Calculated properties

With hybrid DFT (HSE06), we obtain for BaFeRhP2 (I-4m2) a N(E) within ~0.2 eV of EF of 0.253 states/eV per atom, an isotropic shear modulus μ (Hill approximation) of 62.50 GPa, a VRH-averaged elastic modulus E of 154.9 GPa, a C11 of 224.9 GPa, a C12 of 62.24 GPa and a C13 of 54.18 GPa.

With r2SCAN+rVV10, we obtain for Sc2TiAuC (P4/mmm, No. 123) (at 4 GPa) a N(E) within ~0.2 eV of EF of 0.698 states/eV per atom.